Calculated properties

We ran WC on rhombohedral vanadium boride VB₂ in R3̄m and found that its average DOS within approximately ±0.2 eV of the Fermi level is 0.514 states/eV per atom and its mean Fermi velocity ⟨v_F⟩ is 4.115 10⁵ m/s. When orthorhombic Ag₃Sn (under biaxial strain of -2% in the (001) plane) is calculated with DFT-r2SCAN, the average DOS within approximately ±0.2 eV of the Fermi level is 0.271 states/eV per atom, the elastic strain energy is 5.372 meV atom⁻¹ and the mean in-plane normal stress in the tension-positive convention is -2.163 GPa. We ran MS-B86bl on cubic Hf-Cu-Ga compound HfCu₄Ga in F4̄3m and found that its average DOS within approximately ±0.2 eV of the Fermi level is 0.550 states/eV per atom. When rhombohedral tantalum vanadium carbide Ta₂V₂C₃ in R3m (with the lattice vectors of Ta₂Nb₂C₃) is calculated with DFT-r2SCAN, the average DOS within approximately ±0.2 eV of the Fermi level is 0.493 states/eV per atom. When orthorhombic Co-Mo compound CoMo₃ in Immm (uniaxial strain ∥ [001]: +1%, transverse dimensions constant) is calculated with r2SCAN+rVV10, the average DOS within approximately ±0.2 eV of the Fermi level is 0.741 states/eV per atom, the mean Fermi velocity ⟨v_F⟩ is 4.572 10⁵ m/s, the spin polarisation of the electronic states near the Fermi level is 6.58 %, the maximum site-projected spin moment is 1.867 Bohr magnetons, the elastic strain energy is 1.561 meV atom⁻¹ and the uniaxial stress (tension positive) is 3.563 GPa. We ran N12-SX on tetragonal La-Ir-Al compound LaIrAl₅ in P4/mmm and found that its average DOS within approximately ±0.2 eV of the Fermi level is 0.185 states/eV per atom. When tetragonal Ta-Nb compound Ta₃Nb₄ in I4/mmm (-2.4% biaxial strain in (001), no Poisson relaxation) is calculated with AM05, the average DOS within approximately ±0.2 eV of the Fermi level is 1.420 states/eV per atom. When orthorhombic SnGe₅Si₂ in Cmm2 (under biaxial strain of +3% in the (001) plane) is calculated with GFN1-xTB (tight binding), the average DOS within approximately ±0.2 eV of the Fermi level is 0.052 states/eV per atom, the elastic strain energy is 13.15 meV atom⁻¹ and the mean in-plane normal stress in the tension-positive convention is 2.764 GPa. We ran DFT-HSE06 on tetragonal Sr₂Si₃Al₅ in P4̄m2 (remark: doubtful) and found that its average DOS within approximately ±0.2 eV of the Fermi level is 0.331 states/eV per atom. We ran HSE03 on Ti3Pt in Pm-3n and found that its average DOS within approximately ±0.2 eV of the Fermi level is 0.943 states/eV per atom. We ran mBEEF on trigonal HfNbSi₂C₄ in P3m1 (under biaxial strain of -2.25% in the (0001) plane) and found that its average DOS within approximately ±0.2 eV of the Fermi level is 0.369 states/eV per atom, its elastic strain energy is 15.47 meV atom⁻¹ and its mean in-plane normal stress in the tension-positive convention is -8.963 GPa. We ran SCAN on cubic Pt-Ag-Sn compound Pt₂AgSn in Fm3̄m and found that its average DOS within approximately ±0.2 eV of the Fermi level is 0.367 states/eV per atom and its mean Fermi velocity ⟨v_F⟩ is 10.26 10⁵ m/s. When tetragonal Nb-Au compound Nb₃Au in P4/mmm is calculated with LDA+SOC, the average DOS within approximately ±0.2 eV of the Fermi level is 0.963 states/eV per atom and the mean Fermi velocity ⟨v_F⟩ is 3.427 10⁵ m/s. When cubic Sc-Zr-Ru-Zn compound ScZrRuZn in F4̄3m is calculated with AM05, the average DOS within approximately ±0.2 eV of the Fermi level is 0.718 states/eV per atom. We ran DFT-PBEsol on hexagonal Zr₄C₂TeSe in P6̄m2 and found that its average DOS within approximately ±0.2 eV of the Fermi level is 0.217 states/eV per atom, its G_Hill is 107.5 GPa, its Hill-averaged Young's modulus is 262.5 GPa, its C11 is 275.3 GPa, its C12 is 81.57 GPa and its C13 is 101.6 GPa. When tetragonal calcium gold silicide CaAu₂Si₂ in I4/mmm is calculated with OFR2, the average DOS within approximately ±0.2 eV of the Fermi level is 0.272 states/eV per atom.